Calculated properties

compound	symmetry	case	theory	remark	result
rhombohedral CdGaSbSe	R3m, no. 160	interstitial H atom (Hᵢ)	r²SCAN+rVV10 with HSE06 band edges	-	(+1/−1) level relative to the valence band maximum 0.76 eV; (+1/−1) level's depth below the conduction band minimum 0.20 eV
rhombohedral CsPrS₂	R3̄m, no. 166	P atom occupying a S lattice site (P(S))	r²SCAN+rVV10 with HSE06 band edges	further charges may be stable; 4f levels left out	(+3/0) level relative to the valence band maximum 0.87 eV; (+3/0) level's depth below the conduction band minimum 2.14 eV; (0/−1) level relative to the valence band maximum 1.40 eV; (0/−1) level's depth below the conduction band minimum 1.60 eV
CuHg2AlS4	I-4	Li on Hg's site, site 2c at 0 0.5 0.25, in the growth that favours it most	r²SCAN with HSE06 band edges	-	charge-state 0 formation energy (EF at the VB maximum) 0.84 eV; charge-state -1 formation energy (EF at the VB maximum) 0.89 eV
α-quartz silicon dioxide	-	As atom occupying a Si lattice site complexed with a N atom occupying an O lattice site (As(Si)–N(O))	PBE0	the host may rearrange around As_Si–N_O(-2)	Eb (As(Si)⁻¹ + N(O)⁻¹ → (As(Si)-N(O))⁻², > 0 is attractive) -0.44 eV